Ti2Mn2Co2GaAl in P-4m2, neutral Al-on-Co antisite, 32-atom cell, from the pure elements by r²SCAN+rVV10 (remark: doubtful) -> formation energy E_f 0.58 eV
SnGe7Te8 in No. 6, neutral Te-on-Ge antisite (site 1 of 5), 32-atom simulation cell, with respect to the elemental phases by DFT-LDA (remark: doubtful: it includes the strain energy of another functional's geometry) -> formation energy E_f 0.42 eV
In3PAsSb in P-4m2, neutral In interstitial, 24-atom cell, from the pure elements by PET-OMAD-S (machine-learned potential) -> formation energy E_f 1.46 eV
Rh2ZnGe in No. 225, neutral Ge-on-Zn antisite, 32-atom simulation cell, with respect to the elemental phases by DFT (PBEsol) -> formation energy E_f 0.71 eV
Nb2Pd9Bi in No. 123, neutral Pd-on-Nb antisite, 24-atom simulation cell, with respect to the elemental phases by PET-OMat-S (machine-learned potential) -> formation energy E_f 0.42 eV
Ta3Nb5P8 in No. 1, neutral Nb-on-Ta antisite (site 1 of 2), 32-atom simulation cell, with respect to the elemental phases by DFT (PBEsol) -> formation energy E_f -0.15 eV
Hf2AlN MAX phase in No. 194, neutral N self-interstitial, 32-atom simulation cell, with respect to the elemental phases by PET-MAD-S 1.6 (machine-learned potential) -> formation energy E_f -1.02 eV
spinel LiAl5O8, neutral O self-interstitial, 56-atom simulation cell, with respect to the elemental phases by r2SCAN meta-GGA -> formation energy E_f 3.02 eV